Computed values

r2SCAN predicts that orthorhombic Rh<sub>5</sub>MnTi<sub>2</sub> (Pbam, No. 55) has a magnetic moment of 0.0 μB per atom.

r2SCAN predicts that tetragonal Pt<sub>9</sub>PdCo<sub>2</sub> (P4/mmm, No. 123) has a states at Fermi level with spin-orbit coupling of 0.88 per eV per atom.

r2SCAN+rVV10 gives monoclinic GaNaRb<sub>2</sub>I<sub>4</sub> (P2/m, No. 10) a calculated least direct gap with spin-orbit coupling of 3.31 eV.

r2SCAN gives monoclinic Hf<sub>2</sub>As<sub>2</sub>O<sub>12</sub>S (Cc, No. 9) a hole mass (along c) of 3.2 m_e and a hole mass (along b) of 15 m_e.

r2SCAN gives orthorhombic PtIrWNb (Pmmm, No. 47) an interband ε2 (3 eV) of 25 and an interband ε2 (5 eV) of 12.

r2SCAN+rVV10 predicts that triclinic C<sub>16</sub>H<sub>8</sub>N<sub>4</sub>O<sub>4</sub> (P-1, No. 2) has a nearest neighbours (H–O) of 1.02 Å, a nearest neighbours (H–N) of 1.06 Å, a nearest neighbours (C–H) of 1.08 Å, a nearest neighbours (C–O) of 1.21 Å, a nearest neighbours (C–N) of 1.32 Å and a nearest neighbours (C–C) of 1.38 Å.

r2SCAN+rVV10 gives tetragonal La<sub>4</sub>Sr<sub>2</sub>As<sub>3</sub>N<sub>2</sub> (I4/mmm, No. 139) an elastic constant (C11) of 116 GPa, an elastic constant (C12) of 58.1 GPa, an elastic constant (C13) of 32.5 GPa, an elastic constant (C33) of 119 GPa, an elastic constant (C44) of 26.7 GPa and an elastic constant (C66) of 44.6 GPa.

r2SCAN gives tetragonal Zn<sub>2</sub>Rh<sub>4</sub>VHf (P4/mmm, No. 123) a colour CIELAB (L*) of 76, a colour CIELAB (a*) of 2, a colour CIELAB (b*) of -6 and a colour CIELAB (C*) of 7.